First-principles data

At the PBE0-1/3 level, trigonal GeSb₄Se₇ (P-3m1, No. 164) (remark: doubtful) shows a calculated band gap of 1.22 eV.

According to RPA@r²SCAN, cubic Ir₇Ag (Fm-3m, No. 225) has a formation energy of 0.21 eV per atom.

According to SCAN+rVV10, MgCd2Zn2O5 (I-4m2) (-1.6% biaxial strain in the (001) plane) has an energy relative to the unstrained cell of 1.478 meV/atom and a mean in-plane stress, positive in tension of -1.250 GPa.

At the HSE06@PBE level, orthorhombic ordered W₀.₇₅Mo₀.₂₅O₃ (Pmm2, No. 25) (under 4 GPa pressure) shows a calculated band gap of 2.01 eV.

At the DFT-r2SCAN level, tetragonal In₇NP₆ (I-4m2, No. 119) shows a hole mass (harmonic mean over directions) of 0.148 m_e.

According to MACE-MPA-0 (machine-learned potential), MgPt2 (Fd-3m) has a shear modulus (Hill average) of 52.07 GPa, a Young's modulus (Hill average) of 140.1 GPa, an elastic constant C11 of 193.9 GPa, an elastic constant C12 of 128.6 GPa, an elastic constant C44 of 71.23 GPa and a Poisson's ratio (Hill average) of 0.345.

At the rVV10 level, triclinic C₂₆H₁₆ (P-1, No. 2) shows a lowest optical phonon at the zone centre (negative if imaginary) of 40.75 cm⁻¹.

At the DD-r²SCANH level, KLiNb2Se6 (R3) shows a calculated smallest direct gap of 1.466 eV.